Simulation summary

| Formula | Space group | System | Functional | Lowest optical phonon at the zone centre (negative if imaginary) [cm⁻¹] |
|---|---|---|---|---|
| S | Cmme | at 4 GPa | LDA | 109.0 |
| Ga3AlPN3 | Pm, No. 6 | - | r2SCAN | 100.9 |
| NaInS2 | P-3m1, No. 164 | - | PET-OMat-S (machine-learned potential) | 94.32 |
| HgCdTe2 | Cm, No. 8 | - | Stillinger-Weber (force field) | 42.72 |